Computed values

We ran DFT (r2SCAN) on Cu2V2O7 (space group C2/c) and found that its m_e*[010] is 1.6 m0, its electron effective mass along a direction 11° from [101] is 5.0 m0 and its electron effective mass along a direction 17° from [10−1] is 8.7 m0.

We ran DFT (r2SCAN) on stannite Cu2CdSnS4 (space group I-42m) and found that its ab-plane effective electron mass is 0.11 m0 and its electron effective mass along the c axis is 0.083 m0.

When monoclinic RbV2O6H (space group #15) is calculated with DFT (r2SCAN), the effective mass of electrons along the crystallographic a axis is 2.5 m0 and the effective electron mass along c* is 4.5 m0.

We ran r2SCAN+rVV10 on orthorhombic K2NaInAs2 (space group #72) and found that its electron effective mass along the c axis is 0.15 m0, its effective mass of electrons along the crystallographic a axis is 0.16 m0 and its m_e*[010] is 0.17 m0.

When rhombohedral Li4HgAs2 (space group #166) is calculated with DFT (r2SCAN), the ab-plane effective electron mass is 0.50 m0 and the electron effective mass along the c axis is 0.46 m0.

When Ba2PaAs3 (space group C2/m) is calculated with r2SCAN+rVV10, the electron effective mass along a direction 6° from [101] is 0.53 m0, the m_e*[010] is 0.63 m0 and the electron effective mass along a direction 5° from [10−1] is 1.4 m0.

When LiAg2Bi3S6 (space group C2/m) is calculated with DFT (r2SCAN), the m_e*[010] is 0.19 m0, the electron effective mass along a direction 24° from [101] is 0.20 m0 and the electron effective mass along a direction 18° from [10−1] is 1.6 m0.

When monoclinic CeCuS2 (space group #14) is calculated with DFT (r2SCAN), the m_e* (12° from [001]) is 3.2 m0, the m_e*[010] is 4.0 m0 and the conduction-band effective mass 12° off the bc-plane normal is 14 m0.

When hexagonal KBaLaF6 (space group #174) is calculated with DFT (r2SCAN), the electron effective mass along the c axis is 31 m0.

When monoclinic CuZnBr3 (space group #12) is calculated with r2SCAN+rVV10, the m_e*[010] is 0.27 m0, the electron effective mass along a direction 5° from [101] is 0.32 m0 and the electron effective mass along a direction 17° from [10−1] is 0.40 m0.

When monoclinic PtAu(SO4)2 (space group #12) is calculated with DFT (r2SCAN), the effective mass m_n* for electrons 3° away from the a axis is 1.8 m0, the m_e*[010] is 3.2 m0 and the electron effective mass at 3° from the normal to the ab plane is 19 m0.

When monoclinic ordered K0.5Li1.5NpS3 (space group #12) is calculated with DFT (r2SCAN), the m_e*[010] is 4.6 m0 and the effective mass of electrons along the crystallographic a axis is 23 m0.